Simulation summary

When ordered Mg₀.₂₅Zn₀.₇₅S (space group No. 156) (ε_biax = -1.5% in the (0001) plane) is calculated with r2SCAN+D3(BJ), the strain energy is 4.253 meV per atom and the mean in-plane normal stress in the tension-positive convention is -2.308 GPa.